{"formula": "diamond cubic silicon", "case": "Al_Si-C_i associate, orthorhombic C_2v center, charge q = 0", "xc": "HSE06 at r²SCAN's lattice", "mean C–Si distance over 2 neighbors of the defect C atom in a 64-site cell with one k-point [Å]": 1.810, "Al–C bond length at the defect (64-site supercell, single k-point) [Å]": 1.880}